DFT results

Compound; Symmetry; Functional; Bulk modulus B [GPa]
MgCu3Au4; I4/mmm; DFT (r2SCAN); 137